Pb6(BAs4O16)(AsO4) (P-4) by r²SCAN => mean Bader charge (Pb) 1.52 e, mean Bader charge (B) 2.45 e, mean Bader charge (As) 2.80 e, mean Bader charge (O) -1.28 e
C16H13BrN2O3 (Cc) by HSE06 => theoretical least direct gap 3.34 eV, theoretical band gap with spin-orbit coupling 3.18 eV